DFT results

the reaction cyclo[C(CO)CHCHCHCH]* → cyclo[C(C)CHCHCHCH]* + O* on Rh(211) | harmonic transition-state theory on rev-vdW-DF2 (remark: this method missed its lab check on barriers) | log10 of the forward rate coefficient in s⁻¹ at 200 °C 3.8 | log10 of the forward rate coefficient in s⁻¹ at 300 °C 5.4 | log10 of the forward rate coefficient in s⁻¹ at 400 °C 6.5 | base-10 logarithm of the per-site reverse rate constant in s⁻¹ at 300 °C and unit coverages 3.6 | log10 of the reactive sticking coefficient at 300 °C 0.0
one Mo atom on free-standing monolayer 1T-PtS2 with two S vacancies, one in each face and as close as they can be | HSE06+rVV10 on r2SCAN+rVV10 geometries (remark: the same calculation in r2SCAN+rVV10 missed its lab check; includes a lasting relaxation of the sheet; the empty opening is metastable; a lower state that displaces an atom of the sheet isn't counted) | binding energy at the global-minimum site with respect to the free atom, positive if bound 4.54 eV | energy of the most strongly bound site measured from the adatom state on the pristine sheet -3.06 eV
the reaction CH3CH(CH2)OH* → CH3C(CH2)OH* + H* on Ni(111) | rev-vdW-DF2 (remark: this method missed its lab check) | E_TS − E_IS, with the adsorbed reactant as initial state 0.32 eV
near-interfacial V_O in an amorphous Al2O3/InGaZn4O7 bilayer, both layers amorphous, a-Al2O3 side, 0.1 Å from interface 1, local coordination 2 Al + 2 Zn, Fermi level at the valence band maximum of a-InGaZn4O7, O2 molecule reference | HISS (remark: one site in one model; not converged with the cell's size; not checked against measurements) | defect formation energy in charge state 0 5.41 eV
tantalum disilicide (TaSi2) (space group P6_222, hexagonal), Ni at the Si position | LAK + defect scattering theory (remark: not checked against measurements) | direction-averaged residual resistivity per atomic percent in the dilute limit 47.8 μΩ cm per at.%
molybdenum phosphide (MoP) (space group P-6m2, hexagonal), unsupported 1.75-nm-thick nanosheet with (0001) faces, made, 11 atomic layers, Mo-terminated on both sides, ordered F adlayer of 5.5 atoms/nm² on the top surface, T = 300 K, transport along [1-100] | r²SCAN (remark: not checked against measurements) | ballistic Landauer conductance per width 13.2 G₀/nm | ballistic Landauer conductance per cross-sectional area G/A 0.586 ×10¹⁵ S/m² | specific ballistic conductance (G/A) divided by its bulk value 0.987 | electrical conductivity normalized to the bulk value for the same constant relaxation time 0.599 | ballistic conductance ratio G/G_clean (same crystallographic direction) 1.04
gaseous IrCl2(NH2)⁻, anion of: amidodichloroiridium | ωB97M-V//ωB97X-D3(BJ) | 2S+1 (ground state) 2
Ni-substituted polar orthorhombic ZrO2 with Ni on 3.12% of cation sites and 1.56% of the O sites vacant to compensate it, mechanically free, single Zr31NiO63 SQS, monodomain, long axis as 1, polarization as 3, sign of P taken from the fluorite reference | r²SCAN (remark: not checked against measurements) | piezoelectric coefficient d33 -1.5 pm/V | piezoelectric coefficient d31 -3.6 pm/V | piezoelectric coefficient d32 -3.0 pm/V | piezoelectric coefficient d15 -3.6 pm/V | piezoelectric coefficient d24 8.8 pm/V | d33,f with in-plane substrate clamping, along c -3.49 pm/V
Al (space group Fm-3m), cleavage through a sheet of Ti on Al sites in the (111) plane, 3.63 Ti per nm² or 1 per 4 primitive cells of the plane, neutral cell, cut between atomic planes 2.30 Å apart | PBEsol on rescaled r2SCAN geometries (remark: not checked against measurements; may be of another magnetic state) | change in rigid work of separation per Ti atom relative to the pure crystal 0.54 eV | maximum traction under rigid separation (estimated at the r2SCAN peak-traction opening) 14.4 GPa | relative change in cohesive strength vs. the pure crystal (estimated at the r2SCAN peak-stress separation) 18.7 %
As on Ga's site with added H near the interface of Al2O3 on As-terminated In0.5Ga0.5As(001), 8.3 Å into the In0.5Ga0.5As from interface 1, the upper As-terminated (001) face of In0.5Ga0.5As against Al2O3 | HSE06 (remark: one site in one model; the passivant doesn't stay bonded at the defect; not checked against measurements) | binding energy (positive if bound) relative to interstitial H 9.1 Å into the In0.5Ga0.5As (Fermi level at the VBM of In0.5Ga0.5As) 0.24 eV | binding energy (positive if bound) relative to interstitial H 9.1 Å into the In0.5Ga0.5As (Fermi level at mid-gap of In0.5Ga0.5As) 0.71 eV | binding energy (positive if bound) relative to interstitial H 9.1 Å into the In0.5Ga0.5As (Fermi level at the CBM of In0.5Ga0.5As) 0.90 eV
formation of cyclo[CCH(O)CH2CH2CHCH]* and H* from cyclo[CH(O)CH2CH2CHCHCH]* on the Ru(10-11) facet | RPBE//rev-vdW-DF2 (remark: not checked against measurements) | Δ_rE for separately adsorbed species -0.07 eV
gas-phase dissociative electron attachment e⁻ + Al(vinyl)3 → Al(vinyl)2⁻ + C2H3 | PBE0-D3(BJ)//ωB97X-D3(BJ) (remark: not checked against measurements) | thermodynamic threshold energy at 0 K 2.74 eV